Simulation summary

Crystal & Symmetry & Functional & G$_{VRH}$ [GPa] & Hill-averaged Young's modulus [GPa] & Elastic stiffness c11 [GPa] & Elastic stiffness c12 [GPa] & Elastic stiffness c13 [GPa] & Elastic stiffness c33 [GPa] \\
\hline
AlTa$_6$GeC$_4$ & P-6m2, no. 187 & PET-OMAD-S (machine-learned potential) & 111.4 & 285.1 & 331.9 & 122.9 & 178.6 & 319.5 \\